First-principles data

crystal; symmetry; system; theory; remark; quadrupolar coupling constant of ruthenium-101 [MHz]
tetragonal SrTiO3; I4/mcm; Ru on Ti's site, charge 0, spin 1, about C1 symmetry, nucleus: Ru with 6 O at 1.90 to 2.01 Å, part of the defect and with the most spin; PBEsol on HSE06 geometries; "not checked against measurements; some of the distortion may be the host's own"; 75.2